Formula	Space group	Theory	E$_{form}$ [eV/atom]
Na3SmMn3O3(AsO4)3	P63/m	r2SCAN+U	-2.11
ordered Hf$_{0.375}$Zr$_{0.5}$Ti$_{0.125}$	No. 25	DFT-r2SCAN	0.07
KNaWS$_4$	No. 11	r2SCAN+rVV10	-1.05
CaIn$_2$Si$_2$O$_8$	No. 14	DFT-r2SCAN	-2.60